DFT results

crystal & case & method & remark & result \\
\hline
clean Si(001)-2×1 whose outermost atomic layer is P & neutral Te atom on Si's site, 2.36 nm² slab cell & HSE06-D3(BJ)//r2SCAN+rVV10 & r2SCAN+rVV10 missed its lab check & E(layer 2) − E(layer 9) -1.26 eV; E(layer 3, under a dimer row) − E(layer 9) -0.14 eV; segregation energy from layer 9 to layer 6, negative if favorable -0.03 eV \\
clean Si(001)-2×1 whose outermost atomic layer is As & neutral Te atom on Si's site, 2.36 nm² slab cell & HSE06-D3(BJ)//r2SCAN+rVV10 & r2SCAN+rVV10 missed its lab check & E(layer 2) − E(layer 9) -0.89 eV; E$_{seg}$(9→3), inter-row site, negative = favourable -0.06 eV; segregation energy from layer 9 to layer 6, negative if favorable -0.02 eV \\
clean Si(001)-2×1, with its top layer of Ge & neutral S atom on Si's site, 2.36 nm² cell & RPBE//r2SCAN+rVV10 & r2SCAN+rVV10 missed its lab check; may include the trapping of the dopant's carrier & E(layer 2) − E(layer 9) -1.52 eV; E$_{seg}$(9→3), inter-row site, negative = favourable -0.34 eV; E(layer 3, under a dimer row) − E(layer 9) -0.95 eV; E$_{seg}$, 9th → 4th layer, between dimer rows (negative if favorable) -0.24 eV \\
clean Si(001)-2×1 whose outermost atomic layer is Ge & neutral Te atom on Si's site, 2.36 nm² slab cell & r2SCAN+rVV10 & this method missed its lab check; may include the trapping of the dopant's carrier & E(layer 2) − E(layer 9) -1.79 eV; E$_{seg}$(9→3), inter-row site, negative = favourable -0.80 eV; E$_{seg}$, 9th → 4th layer, between dimer rows (negative if favorable) -0.67 eV; segregation energy from layer 9 to layer 6, negative if favorable -0.25 eV \\
clean Si(001)-2×1 whose outermost atomic layer is As & neutral Sn atom on Si's site, 2.36 nm² slab cell & ωB97M-V//r2SCAN+rVV10 & r2SCAN+rVV10 missed its lab check & E(layer 2) − E(layer 9) -0.44 eV; E$_{seg}$(9→3), inter-row site, negative = favourable -0.41 eV; E$_{seg}$, 9th → 4th layer, between dimer rows (negative if favorable) -0.29 eV; segregation energy from the ninth to the fourth atomic layer (under a dimer row), negative if favourable 0.23 eV; segregation energy from layer 9 to layer 6, negative if favorable -0.01 eV \\
Si(001)-(2×1):H at an in-plane strain of +3.0% & neutral S atom on Si's site, 2.51 nm² slab cell & rev-vdW-DF2//r2SCAN+rVV10 & r2SCAN+rVV10 missed its lab check; includes a rearrangement of the surface; may include the trapping of the dopant's carrier & E(layer 2) − E(layer 9) -0.24 eV; E$_{seg}$(9→3), inter-row site, negative = favourable 0.17 eV; E$_{seg}$, 9th → 4th layer, between dimer rows (negative if favorable) 0.21 eV \\